Simulation summary

orthorhombic Ta3Pd (Cmmm) | PBEsol (remark: without LO-TO splitting) | top optical phonon: 185 cm⁻¹
HgZn7SeTe7 (Pm), neutral Zn vacancy (site 7 of 7), 32-atom cell, from the pure elements | PET-OMat-S (machine-learned potential) | defect formation energy: 1.85 eV
monoclinic AgInS2O8 (C2/m) | MACE-MPA-0 (machine-learned potential) | bulk modulus: 39 GPa
CsRbAg2HfSe4 (P2), neutral Rb vacancy, 36-atom cell, from the pure elements | PBEsol | defect formation energy: 2.91 eV
BaIr2B2 (I4/mmm) | rSCAN | density of states within about 0.2 eV of the Fermi level: 0.235 states/eV per atom
trigonal Ba3La6Co2Cu (P-31m) | HISS | calculated band gap: 0.00 eV
hexagonal CaMg14Hf (P-6m2), neutral V_Mg (next to 2 Hf and 10 Mg), 32-atom cell, from the pure elements | HSE06 (remark: doubtful: it includes the strain energy of another functional's geometry) | defect formation energy: 1.49 eV
monoclinic ordered ZrS1.75Se0.25 (Cm), two-dimensional crystal, 1 layer | HSE06+D3 | mean distance to the nearest neighbour: 2.566 Å | height between the outermost atoms: 3.064 Å | lattice constant a: 7.360 Å
monoclinic TlInTiF6 (Cm) | PBEsol (remark: without LO-TO splitting) | top optical phonon: 582 cm⁻¹
orthorhombic Nb3Mo2Ru(010) (Cmmm), 13.5 Å film | r2SCAN | work function: 4.31 eV
rhombohedral In5N3As2(11-20) (R-3m), 3.5 Å film | HSE06 | calculated smallest direct gap: 1.180 eV
rhombohedral Na3LiAu4Br8 (R-3m) | PBEsol | volume: 31.5 Å³ per atom